Relaxed structures from a DFT study of the reaction SiH2Cl2* → SiH2Cl* + Cl* on Ru/Si-terminated CsCl-type RuSi(110) precovered with 7.2 Cl per nm²

They can include metastable forms and reference structures, such as a clean host or a free molecule. Learned potentials proposed many of the starting structures, and made any amorphous part.

A slab (Cl7Ru32Si32), relaxed in rev-vdW-DF2 with the first 32 atoms held:
71
Lattice="10.1525 0 0 -3.3842 9.5719 0 0 0 22.5" pbc="T T F"
Ru 0.846 1.196 6
Si 3.384 1.196 6
Ru 5.922 1.196 6
Si 8.46 1.196 6
Si 0 3.59 6
Ru 2.538 3.59 6
Si 5.076 3.59 6
Ru 7.614 3.59 6
Ru -0.846 5.982 6
Si 1.692 5.982 6
Ru 4.23 5.982 6
Si 6.768 5.982 6
Si -1.692 8.375 6
Ru 0.846 8.375 6
Si 3.384 8.375 6
Ru 5.922 8.375 6
Si 0 0 8.072
Ru 2.538 0 8.072
Si 5.076 0 8.072
Ru 7.614 0 8.072
Ru -0.846 2.393 8.072
Si 1.692 2.393 8.072
Ru 4.23 2.393 8.072
Si 6.768 2.393 8.072
Si -1.692 4.786 8.072
Ru 0.846 4.786 8.072
Si 3.384 4.786 8.072
Ru 5.922 4.786 8.072
Ru -2.538 7.179 8.072
Si 0 7.179 8.072
Ru 2.538 7.179 8.072
Si 5.076 7.179 8.072
Ru 7.614 3.575 10.029
Ru -0.832 6.021 10.043
Ru 0.861 1.237 10.083
Ru 5.948 1.181 10.087
Ru 2.562 3.6 10.089
Ru 4.262 5.996 10.097
Ru 0.852 8.393 10.094
Ru 5.915 8.425 10.089
Si 3.418 1.206 10.18
Si 8.452 1.207 10.241
Si -0.065 3.588 10.178
Si 5.124 3.583 10.176
Si 1.674 5.96 10.167
Si 6.816 5.974 10.196
Si -1.709 8.401 10.164
Si 3.37 8.356 10.179
Ru 2.522 0.049 12.09
Ru 4.259 2.476 12.138
Ru 0.706 4.714 12.141
Ru 6.027 4.785 12.096
Ru 2.495 7.108 12.104
Ru -2.489 7.228 12.124
Si 1.786 2.332 12.238
Ru 9.269 2.422 12.182
Si 3.317 4.759 12.152
Si -0.036 7.051 12.169
Ru 4.17 9.489 12.211
Si 5.039 7.117 12.304
Si 1.649 9.523 12.293
Si 6.723 9.569 12.373
Si 6.816 2.424 12.473
Si 8.398 4.858 12.864
Cl 0.841 3.082 14.185
Cl 5.016 5.973 14.269
Cl -2.894 8.482 14.319
Cl 0.519 9.147 14.27
Cl 5.504 2.495 14.353
Cl 4.024 9.305 14.559
Cl 8.383 4.922 14.974
